Calculated properties

When cubic Li15Pb4(211) surface in No. 220 is calculated with DFT-r2SCAN, the surface energy is 0.6 J/m2.